First-principles data

Ra2PbTeO6 in Fm-3m, (110) surface, 6.2 Å film by HISS -> electron affinity (EA) 2.11 eV
GeBi2S2Te2 in R3m, sheet, 1 layer by HSE12s (remark: doubtful) -> electron affinity (EA) 3.95 eV
barium copper hafnium selenide BaCu2HfSe4 in I222, (001) surface, thickness t = 8.5 Å by DFT-PBEsol -> electron affinity (EA) 3.63 eV
Na2Fe2OSe2(100) in I4/mmm, thickness t = 4.0 Å by hybrid DFT (HSE06) (remark: doubtful) -> electron affinity (EA) 2.45 eV
CsBeF3 in P212121, (100) surface, 9.6 Å film by HISS+SOC -> electron affinity (EA) 0.52 eV
Ga2AlB2P5 in Cm, (010) surface, 3.5 Å film by MS1 -> electron affinity (EA) 3.81 eV
Cd2OSe in Cmc21, (110) surface, 3.6 Å film by DFT (LDA) -> electron affinity (EA) 3.98 eV
zinc telluride ZnTe in Pmmn, (010) surface, thickness t = 6.6 Å by DFT (r2SCAN) -> electron affinity (EA) 3.63 eV [experiment: ZnTe (cubic, F-43m): electron affinity 3.5 eV]